Computed values

In2PAs (P-4m2) by PBE => V/N 28.0 Å³/atom
Sr2ZrTiO6 (Pmm2, #25), under an applied pressure of 4 GPa by PET-OMat-S (machine-learned potential) => V/N 13.2 Å³/atom